DFT results

Q: What does HSE06 (partly with r²SCAN force constants) + T-matrix give for zirconium replacing aluminum in wurtzite aluminum nitride (q = +1) (remark: not checked against measurements; the defect's scattering is probably a little low; a charged defect's resonance can depend on the cell's size)?
A: The lowest resonant phonon-scattering frequency (sharp or broad, from the scattering phase shifts) is 4.0 THz.

Task: estimate the HSE06 (partly with r²SCAN force constants) + T-matrix result for magnesium replacing carbon in 4H-silicon carbide (4H polytype, Mg displaced from the quasi-cubic C site into a vacancy-interstitial-like configuration, q = +4) (remark: not checked against measurements; the defect's scattering is probably a little low; a charged defect's resonance can depend on the cell's size; from a small supercell, whose images affect the defect strongly; rough, as an atom is too loosely held to be harmonic).
Answer: lowest resonant phonon-scattering frequency (sharp or broad, from the scattering phase shifts) 1.0 THz